a free-standing (110) film of 16 cation layers cut from zinc blende (F-43m) AlN (bare slab, Miller indices for a 4.4 × 4.4 × 4.4 Å cell) was studied in r2SCAN+rVV10 (remark: not checked against measurements), where its mean bond length of N bound to 3 cations (at the surface) equals 1.81 Å and its mean Bader charge of N bound to 3 cations (at the surface) equals -2.34 e.